[r2SCAN+rVV10] bare Cu(111), surface Cu atom (bonded to 9 Cu, and to C of the adsorbate; 0.1 Å above the adsorbate-free surface's top heavy atom; one of 5 alike) beside the adsorbed product of the step ZnEt* → Zn* + Et* (earlier: ZnEt2 dissociates at its bond to Et), coverage 1.14 per nm² (remark: the product may have lower forms): shortest Cu–Cu bond length = 2.44 Å, largest bond length d(Cu–Cu) = 2.57 Å, Cu–C(ads) bond length = 2.22 Å